Simulation summary

Formula; Symmetry; System; Theory; Remark; Result
Bi2Hf3P2Zr; P3m1, no. 156; -; HSE12s; -; density of states within about 0.4 eV of the Fermi level 0.247 states/eV per atom
Ta4Al5; I4/mmm; -; HSE12s; -; density of states within about 0.4 eV of the Fermi level 0.318 states/eV per atom
NiTi2W; Fm-3m, no. 225; molybdenum-for-titanium substitution, 1 out of 16; HSE06; -; density of states within about 0.4 eV of the Fermi level 0.491 states/eV per atom
Co8NbTa3; P-4m2, no. 115; -; r2SCAN; -; "density of states within about 0.4 eV of the Fermi level 1.002 states/eV per atom; spin polarisation near the Fermi level 3.62 %; largest spin moment on one atom 1.527 μB"
FeMoV2; P4/mmm, no. 123; neutral carbon interstitial, supercell size: 32 atoms; HSE12; doubtful: the average over energy may be far from the value at the Fermi level itself, and can even change the other way; density of states within about 0.4 eV of the Fermi level 0.272 states/eV per atom
Ag5CuO8Zn; Immm, no. 71; -; LDA; -; density of states within about 0.4 eV of the Fermi level 0.479 states/eV per atom
Sc4IrBi2; C2/c; -; PBEsol; -; density of states within about 0.4 eV of the Fermi level 0.694 states/eV per atom
diiron boride; I4/mcm, no. 140; gallium-for-boron substitution, 6.25% Ga-doped; BEEF-vdW; -; "density of states within about 0.4 eV of the Fermi level 0.735 states/eV per atom; spin polarisation near the Fermi level -26.89 %; net spin moment of the cell 63.73 μB; largest spin moment on one atom 2.102 μB"